Within HSE06 on r²SCAN+rVV10 geometries, wurtzite AlN with Lu on 41.7% of the cation sites (stress-free, one quasi-random Al28Lu20N48 cell, lowest unconstrained path found for polarization reversal in 48 formula units) is found to have a calculated band gap (at the transition state) of 3.67 eV.
Within DFT (PBEsol), HfO₂ (polar orthorhombic, No. 29) doped with La on 6.25% of cation sites and F on 3.12% of anion sites (stress-free, single Hf₃₀La₂O₆₂F₂ special quasirandom structure, lowest-barrier path found without constraints for polarization reversal in 32 formula units) (remark: not checked against measurements) is found to have a switching barrier of 51.6 meV per formula unit.
Within B2GP-PLYP-D3(BJ)//ωB97X-D3(BJ), gaseous AlMe2(OEt) (name: ethoxodimethylaluminium) (remark: not checked against measurements; the ion is at best metastable) is found to have an adiabatic electron affinity of -0.12 eV and an anion vertical detachment energy of 0.68 eV.
atomic C on the W(110) surface (1.8 C atoms/nm², most stable site) was studied in rev-vdW-DF2, where its largest displacement of a host atom equals 0.10 Å and its strain energy of the host lattice equals 0.18 eV.